{"formula": "amorphous-phase In2O3", "case": "O atom (bonded to 4 In; 3.70 Å from the defect) at an O vacancy holding one H (charge +1; as H on metal; the missing O was bonded to 3 In; nearest metals In at 2.1 Å, In at 2.2 Å, In at 2.3 Å, In at 3.1 Å and In at 3.2 Å)", "xc": "LAK on r²SCAN geometries", "remark": "such values missed their lab check; a learned potential made the glass", "¹⁷O quadrupolar coupling constant C_Q [MHz]": -1.71}
{"formula": "amorphous indium zinc oxide with an atomic In:Zn ratio of 2:1", "case": "O atom (bonded to 3 In and 1 Zn; to 4 In without the defect; 2.92 Å from the defect) at an O vacancy holding two H (charge 0; as two H on metals; the missing O was bonded to 4 In; nearest metals In at 1.9 Å, In at 2.1 Å, In at 2.4 Å, In at 2.6 Å and In at 3.4 Å)", "xc": "HSE06 on r²SCAN geometries", "remark": "such values missed their lab check; a learned potential made the glass", "¹⁷O quadrupolar coupling constant C_Q [MHz]": -2.63}